{"compound": "BaSr2Te3", "space_group": "Immm", "method": "HSE06", "theoretical smallest direct band-gap energy Eg,dir [eV]": 2.87, "theoretical E_gap with SO coupling [eV]": 2.08, "theoretical smallest direct gap including spin–orbit coupling (SOC) [eV]": 2.71}